- rearranged form of bare monoclinic HfO2(001), then modified (O replaced by 2 F: 11.4 per nm²), recoil ejection of HfF from the surface, kick along the outward normal to the group HfF as a whole with ligands that it shared with its neighbours, which has 2 Hf-O, 4 Hf-F and 1 F-Hf bonds to the surface and whose Hf lies 1.22 Å below the highest atom, 1.06 nm² cell at 0 K, one trajectory after a recoil of 20.23 eV, the departing fragment being the kicked atoms with any ligands that hung on them, less any that have broken away: r2SCAN molecular dynamics (remark: may be off, as the trajectory didn't conserve energy well) force pulling the departing fragment back (at 13.36 fs) 7.45 eV/Å, force pulling the departing fragment back (at 24.59 fs) 6.71 eV/Å, force pulling the departing fragment back (at 39.11 fs) 6.76 eV/Å, force pulling the departing fragment back (at 55.69 fs) 6.60 eV/Å, force pulling the departing fragment back (at 76.81 fs) 4.29 eV/Å, force pulling the departing fragment back (at 101.27 fs) 1.32 eV/Å